{"formula": "copper tin fluoride (CuSnF6)", "sg": "No. 2", "case": "(10-1)-oriented surface, terminated by half a layer of F over 2 F and CuSn", "xc": "r2SCAN", "E_CBM − E_SS (lowest unoccupied surface state) [eV]": 0.58, "mean in-plane tensile surface stress [N/m]": 1.5}
{"formula": "orthorhombic MgGeN2", "case": "Ge_Mg", "xc": "r2SCAN with HSE06 band edges", "remark": "further charges may be stable", "photoluminescence linewidth at 300 K for recombination of a valence-band hole with the defect in charge state 0 [eV]": 0.63}
{"formula": "delafossite CuRhO2", "sg": "R-3m", "case": "(01-12) surface, ending in O over CuRh", "xc": "r2SCAN", "occupied surface-state energy relative to the VBM [eV]": 0.20, "E_CBM − E_SS (lowest unoccupied surface state) [eV]": 0.14, "mean in-plane tensile surface stress [N/m]": 0.7}
{"formula": "lithium thallium titanium sulfide (Li3TlTiS4)", "sg": "No. 215", "case": "Eu_Li", "xc": "r2SCAN+rVV10 with HSE06 band edges", "0–0 transition energy for hole capture starting from charge state 0 [eV]": 2.61, "d_FC (hole capture, initial charge state 0) [eV]": 0.39, "average phonon energy for hole capture in charge state 0 [meV]": 30, "classical nonradiative hole-trapping barrier (defect charge 0 before capture) [eV]": 3.20, "E_em (radiative h⁺ capture, initial charge 0) [eV]": 2.22, "photoluminescence linewidth at 300 K for recombination of a valence-band hole with the defect in charge state 0 [eV]": 0.35}